[r²SCAN] Y5GeSe4 in I4/m: shear modulus of elasticity = 47.3 GPa, tensile modulus = 118 GPa, Poisson's ratio ν = 0.25, ρ_calc = 5.69 g/cc, bulk modulus of elasticity = 79.2 GPa, universal elastic anisotropy (AU) = 1.2
[r²SCAN] CaPd9Sn2 in P4/mmm: Pd 4d orbital occupancy per atom = 9.4, Pd 4d-band center vs. EF (occupied states) = -2.50 eV, Sn 5s orbital occupancy per atom = 1.4, Sn 5s-band center vs. EF (occupied states) = -7.40 eV, Sn 5p orbital occupancy per atom = 2.3, Sn 5p-band center vs. EF (occupied states) = -4.25 eV
[r2SCAN+SOC] rhombohedral Na2BiInBr6 in R3, no. 146: valence-band spin splitting Δv = 17 meV, valence-band spin-splitting coefficient α = 0.24 eV Å, conduction-electron spin splitting = 92 meV, spin-splitting parameter α of the conduction band = 0.62 eV Å
[HSE06] triclinic zinc metatitanate in P-1, no. 2: theoretical minimum direct band gap = 5.03 eV, theoretical fundamental gap including spin–orbit effects = 4.99 eV; vs experiment: ZnTiO3 (R-3): band gap = 3.1 eV
[r²SCAN] orthorhombic BaCaCuSi3 in Fmmm, no. 69: nearest-neighbour Cu–Si distance = 2.27 Å, nearest-neighbour Ca–Si distance = 3.30 Å, nearest-neighbour Ba–Si distance = 3.36 Å
[r²SCAN] Zr3IrAu2Al3 in P-62m: Vzz at the Zr nucleus = -4.63 ×10²¹ V/m², Zr quadrupolar asymmetry parameter ηQ = 0.54, magnitude of the Zr quadrupole coupling constant = 19.7 MHz, highest ν_NQR(Zr) = 5.63 MHz, Vzz at the Al nucleus = -1.33 ×10²¹ V/m², Al quadrupolar asymmetry parameter ηQ = 0.18
[HSE06] monoclinic Tl2Cu(SO4)2·6H2O in P21/c, no. 14: theoretical minimum direct band gap = 4.34 eV, theoretical fundamental gap including spin–orbit effects = 4.33 eV
[r2SCAN+SOC] trigonal Li2PoBr6 in P-31m, no. 162: valence-band spin splitting Δv = 0.00 meV, valence-band spin-splitting coefficient α = 0.00 eV Å, spin-orbit split-off energy of the conduction band = 1.87 eV, conduction-electron spin splitting = 0.00 meV, spin-splitting parameter α of the conduction band = 0.00 eV Å
[r²SCAN] trigonal PtAgSn2 in P-3m1, no. 164: interband ε2 at 0.5 eV = 41, interband ε2 at 0.75 eV = 51, interband ε2 at 1 eV = 42, interband ε2 at 1.25 eV = 30, interband ε2 at 1.5 eV = 30, interband ε2 at 2 eV = 19
[r²SCAN] NdIr4B4 in P42/n: elastic stiffness C11 = 338 GPa, elastic stiffness C12 = 184 GPa, elastic stiffness C13 = 192 GPa, elastic stiffness C33 = 421 GPa, elastic stiffness C44 = 88.6 GPa, elastic stiffness C66 = 93.6 GPa
[r²SCAN] monoclinic AcGaZrO5 in C2/c, no. 15: Ga 4s orbital occupancy per atom = 0.5, occupied Ga 4s band centre relative to the VBM = -4.98 eV, Ga 4p orbital occupancy per atom = 0.8, occupied Ga 4p band centre relative to the VBM = -2.82 eV, Ac 6d orbital occupancy per atom = 1.0, occupied Ac 6d band centre relative to the VBM = -2.12 eV
[r²SCAN] MnBe12 in I4/mmm: 450 nm reflectance = 49 %, 550 nm reflectance = 46 %, 633 nm reflectance = 48 %, 650 nm reflectance = 48 %
[r²SCAN] hexagonal HoPdIn in P-62m, no. 189: shear modulus of elasticity = 31.4 GPa, tensile modulus = 85.2 GPa, Poisson's ratio ν = 0.36, ρ_calc = 10 g/cc, bulk modulus of elasticity = 97.5 GPa, universal elastic anisotropy (AU) = 0.63
[r²SCAN] Ti11Se4 in C2/m: enthalpy of formation = -0.75 eV atom⁻¹
[r²SCAN] tetragonal Ni9AlSn2 in P4/mmm, no. 123: theoretical bandgap = 0.00 eV
[r²SCAN] CaMnFeP2 in I-4m2: enthalpy of formation = -0.79 eV atom⁻¹